Computed values

ZrO2 with a HfPt metal gate by r²SCAN (remark: a learned potential made the glass; this method failed a lab check: effective work function on HfO₂) => effective work function 3.75 eV
IrSn on amorphous ZrO2 by r²SCAN (remark: a learned potential made the glass; this method failed a lab check: effective work function on HfO₂) => effective work function 4.33 eV
Al2O3 with a PtTa metal gate by r²SCAN (remark: a learned potential made the glass; this method failed a lab check: effective work function on HfO₂) => effective work function 4.30 eV
HfO2 with an Ag metal gate by r²SCAN (remark: a learned potential made the glass; this method failed a lab check: effective work function on HfO₂) => effective work function 4.00 eV
HfO2 with a Sc3Au metal gate by r²SCAN (remark: a learned potential made the glass; this method failed a lab check: effective work function on HfO₂) => effective work function 3.38 eV
ZrO2 with a Sr metal gate by r²SCAN (remark: a learned potential made the glass; this method failed a lab check: effective work function on HfO₂) => effective work function 3.56 eV
HfSiO4 with a CaLa metal gate by r²SCAN (remark: a learned potential made the glass; this method failed a lab check: effective work function on HfO₂) => effective work function 3.65 eV
AuSr on amorphous HfO2 by r²SCAN (remark: a learned potential made the glass; this method failed a lab check: effective work function on HfO₂) => effective work function 3.35 eV
Pt3Hf on amorphous Al2O3 by r²SCAN (remark: a learned potential made the glass; this method failed a lab check: effective work function on HfO₂) => effective work function 4.89 eV
ZrO2 with a Sr3Ir metal gate by r²SCAN (remark: a learned potential made the glass; this method failed a lab check: effective work function on HfO₂) => effective work function 3.52 eV